{"formula": "VTiSi", "sg": "F-43m", "xc": "PW91", "net magnetization [μ_B/atom]": 1.17}
{"formula": "Fe3Co2Ni", "sg": "P-3m1", "case": "+2.25% biaxial strain parallel to (0001), zero out-of-plane strain", "xc": "DFT (PBEsol)", "net magnetization [μ_B/atom]": 2.06}
{"formula": "Cu2CoSnS4", "sg": "Fmm2", "case": "+3% uniaxial strain along [001]", "xc": "PBE+U", "net magnetization [μ_B/atom]": 0.00}
{"formula": "LiCrPO4", "sg": "I-4", "xc": "DFT (PBE)", "net magnetization [μ_B/atom]": 0.57}